CoTi₂Ta₃O₁₂ (Cmm2) by r²SCAN → E_f -3.0 eV per atom
BiIn2O3F3 (Pca21), (010) surface by r²SCAN → E_surf 0.2 J/m^2
Ba₃Au₃C₁₆ (Pmm2) by r²SCAN+rVV10 → atomic volume 15 Å^3/atom
Li2Sr4BiAsTe2 (Pmmn) by r²SCAN+rVV10 → E_f -1.5 eV per atom